Simulation summary

Within r2SCAN, the (010) surface plane of AlNbO<sub>4</sub> (aluminum orthoniobate) [P2<sub>1</sub>2<sub>1</sub>2] (4.9 Å thin film) is found to have an electron affinity χ of 3.8 eV. The (100) surface plane of PbCdSnTe<sub>3</sub> [Imm2] (4.4 Å thin film) was studied in r2SCAN, where its electron affinity χ equals 3.6 eV. Within PBEsol, the (100) surface plane of Ag<sub>2</sub>HgSiSe<sub>4</sub> [I-42m] (5.8 Å thin film) is found to have an electron affinity χ of 4.5 eV. A film, in (010) orientation, of Sr<sub>2</sub>ScSbO<sub>6</sub> (thickness of about 11 Å, with substitution of the outermost O by S) was studied in HISS+SOC, where its electron affinity χ equals 4.9 eV. Within r2SCAN, the (10-10) surface of K2AgVCl6 [P-3m1] (17.8 Å film) is found to have an electron affinity χ of 4.5 eV. The (100) surface plane of Sn<sub>3</sub>Ge<sub>2</sub>Si [I-4m2] (6.5 Å thick hydrogen-passivated film) was studied in r2SCAN, where its electron affinity χ equals 3.4 eV. Within PBEsol, a sheet of WMoSe2Te2 is found to have an electron affinity χ of 3.8 eV. Within HSEsol, a nanosheet of InSbSe<sub>3</sub> is found to have an electron affinity χ of 4.7 eV. Within LDA, the (10-10) surface plane of Ca<sub>2</sub>CdO<sub>3</sub> [P-3m1] (8.8 Å thin film) is found to have an electron affinity χ of 2.5 eV. Within HISS, the (010) surface plane of Pb<sub>3</sub>CdSeTe<sub>3</sub> [Cm] (8.8 Å thin film) is found to have an electron affinity χ of 3.9 eV. Within LDA, a nanosheet of GeBi<sub>2</sub>Se<sub>4</sub> [R3m] (layer number N = 1) (remark: doubtful) is found to have an electron affinity χ of 5.0 eV. Within r2SCAN+D4, a nanosheet of BiSbTe<sub>3</sub> [R3m] (thickness of 3 layers) (remark: doubtful) is found to have an electron affinity χ of 4.4 eV. The (100) surface plane of CdZn<sub>2</sub>Te<sub>3</sub> [Cmc2<sub>1</sub>] (6.6 Å thin film) was studied in PBEsol, where its electron affinity χ equals 3.5 eV. Within r2SCAN, the (11-20) surface of In5N3As2 [R-3m] (3.5 Å film) is found to have an electron affinity χ of 4.5 eV. The (100) surface plane of ordered Mg<sub>0.5</sub>Zn<sub>0.5</sub>O [Pmmn] (9.0 Å thin film) was studied in r2SCAN, where its electron affinity χ equals 3.6 eV. A sheet of SbAsTe3 [C2/m] (1 layer) was studied in r2SCAN+D4, where its electron affinity χ equals 4.3 eV. Within r2SCAN, the (11-20) surface plane of HgGeSe [P3m1] (9.8 Å thin film) is found to have an electron affinity χ of 3.8 eV. A sheet of MgMoF6 [C2/m] (2 layers) was studied in r2SCAN+D3(BJ)-ATM, where its electron affinity χ equals 6.1 eV. The (001) surface plane of FeBi<sub>2</sub>F<sub>8</sub> [C2/m] (8.8 Å thin film) was studied in HSE06, where its electron affinity χ equals 1.6 eV. Within HSE06+D3, a nanosheet of CuAlTe<sub>2</sub> (copper aluminium ditelluride) [Pm] (thickness of 2 layers) (remark: doubtful) is found to have an electron affinity χ of 3.3 eV. Within r2SCAN+D4, the (100) surface of Rb2K2OBr2 [I4/mmm] (10.3 Å film) is found to have an electron affinity χ of 1.2 eV. The (001) surface plane of CrSbS<sub>3</sub> (chromium antimony trisulfide) [Pnma] (6.3 Å thin film) was studied in r2SCAN+rVV10, where its electron affinity χ equals 4.0 eV. The (110) surface plane of ordered FrBr<sub>0.4</sub>I<sub>0.6</sub> [C2/m] (20.3 Å thin film) was studied in HSE06, where its electron affinity χ equals 1.6 eV. The (001) surface of GeSi5 [P21/m] (9.5 Å film, hydrogen-capped) was studied in LDA, where its electron affinity χ equals 3.9 eV. The (010) surface plane of TiWO<sub>5</sub> [Cm] (5.7 Å thin film) was studied in r2SCAN, where its electron affinity χ equals 5.3 eV. The (100) surface plane of SrGeV<sub>2</sub>O<sub>8</sub> [C2/m] (12.6 Å thin film) was studied in LDA, where its electron affinity χ equals 5.5 eV. Within PBEsol, the (010) surface plane of Ba<sub>3</sub>Cu<sub>2</sub>O<sub>5</sub> [Immm] (4.0 Å thin film) is found to have an electron affinity χ of 3.2 eV. The (100) surface of Hg2Zn3S4Se [I-4m2] (5.9 Å film) was studied in HISS+SOC, where its electron affinity χ equals 3.8 eV. Within HISS, the (10-10) surface plane of Ca<sub>2</sub>SnTe<sub>3</sub> [P-3m1] (11.6 Å thin film) is found to have an electron affinity χ of 2.7 eV. Within HSE12, the (100) surface plane of CsVSSe<sub>2</sub> [P-1] (10.9 Å thin film) (remark: doubtful: this k-mesh is coarse for a metal) is found to have an electron affinity χ of 3.2 eV. Within HSE06+D3, a nanosheet of YFBr<sub>2</sub> [P6<sub>3</sub>/mmc] (layer number N = 1) is found to have an electron affinity χ of 3.1 eV. The (001) surface plane of alpha-dimagnesium tricarbide (9.3 Å thin film) was studied in HSE06, where its electron affinity χ equals 2.3 eV.